Simulation summary

Formula & Space group & Method & Formation enthalpy [eV per atom] \\
\hline
CrAu$_{6}$Al$_{2}$ & Fmmm & r2SCAN meta-GGA & -0.25 \\
Hf$_{8}$C$_{3}$P$_{2}$N$_{3}$ & P$\bar{3}$m1 & r2SCAN meta-GGA & -1.43 \\
Er3Co2Ge4 & C2/m & r2SCAN meta-GGA & -0.73 \\
C20H14N2O2 & P21/c & r2SCAN+rVV10 & -0.08 \\
Rb$_{3}$CeNp$_{3}$S$_{8}$ & R$\bar{3}$m & r2SCAN+rVV10 & -1.96 \\
AgTeSe & I4mm & r2SCAN+rVV10 & -0.04 \\
Cs$_{2}$PaUSe$_{6}$ & Fm$\bar{3}$m & r2SCAN+rVV10 & -1.56 \\
Fe$_{3}$Rh$_{2}$Ir$_{4}$ & C2/m & r2SCAN meta-GGA & -0.09 \\
Al2(SO4)(OH)3Cl·6H2O & C2/c & r2SCAN+rVV10 & -1.51 \\
Ir$_{4}$Pt & I4/m & r2SCAN meta-GGA & 0.05 \\
La$_{3}$Pd$_{4}$Ag$_{2}$ & C2/m & r2SCAN meta-GGA & -0.66 \\
RbKSiTeS$_{2}$ & C2/m & r2SCAN+rVV10 & -1.12 \\
Y2Ni3PtAs4 & P-4m2 & r2SCAN meta-GGA & -0.85 \\
La2Zn3GaAl4 & P-4m2 & r2SCAN meta-GGA & -0.51 \\
Zr$_{2}$VPd$_{4}$As$_{4}$ & Pm & r2SCAN meta-GGA & -0.77 \\
Ba3AuO & C2/m & r2SCAN+rVV10 & -1.34 \\